Compound & Symmetry & Case & Theory & Remark & Formation energy E$_f$ [eV] \\
\hline
Mg$_2$Zn$_4$S$_5$Se & Cm, monoclinic & Va$_{\mathrm{S}}^{0}$ (site 1 of 5), 36-atom host supercell, chemical potentials taken from the elemental phases & DFT (r2SCAN) & - & 4.32 \\
SrAg$_8$Ga$_4$ & C2/m, monoclinic & Va$_{\mathrm{Ag}}^{0}$ (10-fold site), 26-atom host supercell, chemical potentials taken from the elemental phases & PBEsol+D3(BJ) & doubtful: it includes the strain energy of another functional's geometry & 1.14 \\
Ir2RhNiAl4 & P4mm & neutral Ir-on-Ni antisite, 32-atom cell, from the pure elements & DFT-PBEsol & - & -0.51 \\
Ca$_2$AgO$_6$I & R3, rhombohedral & Li$_{\mathrm{i}}^{0}$, 30-atom host supercell, chemical potentials taken from the elemental phases & DFT-PBEsol & - & -1.66 \\
Y$_2$CoNiB$_2$N$_2$ & P$\bar{4}$m2, tetragonal & Co$_{\mathrm{N}}^{0}$, 32-atom host supercell, chemical potentials taken from the elemental phases & hybrid DFT (HSE06) & doubtful: it includes the strain energy of another functional's geometry & 5.52 \\
In$_2$Al$_5$As$_7$ & Cm, monoclinic & Va$_{\mathrm{Al}}^{0}$ (site 5 of 5), 42-atom host supercell, chemical potentials taken from the elemental phases & DFT-PBEsol & - & 3.79 \\
Mg2AuAg & P4/mmm & neutral Au vacancy, 32-atom cell, from the pure elements & r2SCAN+D4 & doubtful: it includes the strain energy of another functional's geometry & 1.48 \\
GeSi$_7$C$_7$Sn & Cm, monoclinic & Va$_{\mathrm{C}}^{0}$ (site 5 of 7), 48-atom host supercell, chemical potentials taken from the elemental phases & SG4 & doubtful: it includes the strain energy of another functional's geometry & 1.40 \\
Rh$_3$Ni$_2$ & I4/mmm, tetragonal & Va$_{\mathrm{Rh}}^{0}$ (next to 4 Ni and 8 Rh), Ni-rich limit, 25-atom supercell & DFT (r2SCAN) & - & 1.74 \\
Sc$_2$Co$_3$Al & R$\bar{3}$m, rhombohedral & Co$_{\mathrm{Al}}^{0}$, 24-atom host supercell, chemical potentials taken from the elemental phases & DFT (r2SCAN) & doubtful: the cells may be in different spin or electronic states, so their differences needn't come from the stated change & -1.00 \\
MgYSc2Cu4 & R-3m & neutral B interstitial, 32-atom cell, from the pure elements & hybrid DFT (HSE06) & doubtful: it includes the strain energy of another functional's geometry & 0.96 \\
Ta$_2$WMo & F$\bar{4}$3m, cubic & Va$_{\mathrm{W}}^{0}$, 32-atom host supercell, chemical potentials taken from the elemental phases & AM05 & doubtful: it includes the strain energy of another functional's geometry & 4.61 \\
Pb$_7$S$_5$SeTe & Cm, monoclinic & Se$_{\mathrm{S}}^{0}$ (site 3 of 5), 42-atom host supercell, chemical potentials taken from the elemental phases & PET-MAD-S 1.6 (machine-learned potential) & - & 0.05 \\
TiGaAl & I41/amd & neutral Al vacancy, 24-atom cell, from the pure elements & DFT (LDA) & doubtful: it includes the strain energy of another functional's geometry & 2.30 \\
Ga2Se3 & C2/m & neutral Se interstitial, 30-atom cell, Ga-rich & r2SCAN+D4 & - & 2.01 \\
Ti$_5$Mo$_5$Ge$_3$Si$_3$ & Cm, monoclinic & Ti$_{\mathrm{Mo}}^{0}$ (4-fold site), 32-atom host supercell, chemical potentials taken from the elemental phases & hybrid DFT (HSE06) & doubtful: it includes the strain energy of another functional's geometry & -1.08 \\
Sc$_2$In$_3$ & P4/m, tetragonal & Va$_{\mathrm{In}}^{0}$ (next to 8 In and 4 Sc), Sc-rich limit, 30-atom supercell & DFT (r2SCAN) & - & -0.09 \\
Nb$_4$AsP$_3$ & Pc, monoclinic & Va$_{\mathrm{Nb}}^{0}$ (next to 2 As and 4 P), 32-atom host supercell, chemical potentials taken from the elemental phases & hybrid DFT (HSE06) & doubtful: it includes the strain energy of another functional's geometry & 4.99 \\
La$_2$PdZn$_4$Ga$_3$ & P$\bar{4}$m2, tetragonal & Zn$_{\mathrm{i}}^{0}$, 30-atom host supercell, chemical potentials taken from the elemental phases & hybrid DFT (HSE06) & doubtful: it includes the strain energy of another functional's geometry & 1.24 \\
SrCo$_2$Ga$_2$ & I4/mmm, tetragonal & Va$_{\mathrm{Co}}^{0}$, 25-atom host supercell, chemical potentials taken from the elemental phases & PET-OMat-S (machine-learned potential) & - & 0.33 \\
ZrPd$_2$ & I4/mmm, tetragonal & Pd$_{\mathrm{Zr}}^{0}$, Pd-rich limit, 27-atom supercell & hybrid DFT (HSE06) & doubtful: it includes the strain energy of another functional's geometry & -1.26 \\
Na$_2$LiRhCl$_6$ & R3, rhombohedral & Va$_{\mathrm{Na}}^{0}$ (site 1 of 2), 30-atom host supercell, chemical potentials taken from the elemental phases & hybrid DFT (HSE06) & doubtful: it includes the strain energy of another functional's geometry & 4.65 \\
MoNi$_{14}$Ge & P4/mmm, tetragonal & Va$_{\mathrm{Ni}}^{0}$ (site 4 of 5), 32-atom host supercell, chemical potentials taken from the elemental phases & PET-OMat-S (machine-learned potential) & - & 1.22 \\
Cd$_5$Zn$_2$Se$_3$Te$_4$ & R3m, rhombohedral & Va$_{\mathrm{Cd}}^{0}$ (site 1 of 5), 42-atom host supercell, chemical potentials taken from the elemental phases & hybrid DFT (HSE06) & doubtful: it includes the strain energy of another functional's geometry & 4.34 \\
BaCu$_2$GeS$_4$ & P3$_1$21, trigonal & Va$_{\mathrm{Cu}}^{0}$, 24-atom host supercell, chemical potentials taken from the elemental phases & DFT (LDA) & doubtful: it includes the strain energy of another functional's geometry & 0.91 \\
Rh$_2$Pt & I4/mmm, tetragonal & Pt$_{\mathrm{Rh}}^{0}$, Pt-rich limit, 27-atom supercell & DFT (LDA) & doubtful: it includes the strain energy of another functional's geometry & -0.06 \\
TiNbCN & P$\bar{6}$m2, hexagonal & Va$_{\mathrm{Nb}}^{0}$ (next to 4 C and 1 N), 36-atom host supercell, chemical potentials taken from the elemental phases & MACE-MPA-0 (machine-learned potential) & - & 4.01 \\
MnFeBr$_4$ & R$\bar{3}$m, rhombohedral & Va$_{\mathrm{Br}}^{0}$ (next to 3 Fe), 24-atom host supercell, chemical potentials taken from the elemental phases & PET-OMat-S (machine-learned potential) & doubtful: it includes the strain energy of another functional's geometry & 1.26 \\
In7NP6 & Imm2 & neutral In vacancy (site 4 of 4), 28-atom cell, from the pure elements & DFT-PBEsol & - & 3.87 \\
UCoGa$_5$ & P4/mmm, tetragonal & Va$_{\mathrm{Ga}}^{0}$ (12-fold site), 28-atom host supercell, chemical potentials taken from the elemental phases & DFT (LDA) & doubtful & 2.30 \\
Ga$_2$BP$_3$ & P3m1, trigonal & Va$_{\mathrm{Ga}}^{0}$ (site 4 of 4), 48-atom host supercell, chemical potentials taken from the elemental phases & SevenNet-0+D3(BJ) (machine-learned potential) & - & 1.57 \\
Y2Co2Ga & P4/mbm & neutral Co-on-Ga antisite, 30-atom cell, from the pure elements & SevenNet-l3i5 (machine-learned potential) & - & 1.33 \\